{"compound": "defect chalcopyrite mercury gallium selenide", "method": "r2SCAN meta-GGA", "volume [Å³/atom]": 26.1}